Simulation summary

r²SCAN gives an aluminum dopant on a gallium site (Al_Ga) (site 2 of 3) in La₂NiGa₈ (Cmmm) (substitution level 1/24) (remark: doubtful: the cells may differ in a second way, such as a distortion that only some of them made, so their differences needn't come from the stated change) a substitutional energy of 0.17 eV.
optPBE-vdW predicts that a copper dopant on a silver site (Cu_Ag) (next to 2 Ag, 6 Al, 2 Mo and 2 Nb) in NbMoAg₂Al₄ (Pmm2) (substitution level 1/8) has a N(E) within ~0.4 eV of E_F of 0.660 states/eV per atom.